## amorphous InGaZnO4 of low density (4.75 g/cm³), O atom (bonded to 1 Ga and 2 Zn; 3.34 Å from the defect) at an O vacancy holding two H (charge +2; as one H on metal and a hydroxyl; the missing O was bonded to 1 In and 3 Zn; nearest metals Zn at 1.9 Å, In at 1.9 Å, Zn at 2.0 Å, Zn at 3.1 Å and Zn at 3.2 Å)
DFT (r2SCAN) results
remark: not checked against measurements; a learned potential made the glass; without the cell's charged background, about 0.2 eV higher per unit of positive charge; with the core hole its sign may differ
initial-state O 1s binding energy relative to the average for oxygen in the defect-free film: -0.08 eV
O 1s binding energy shift in the initial-state approximation, relative to the same atom without the defect: 0.06 eV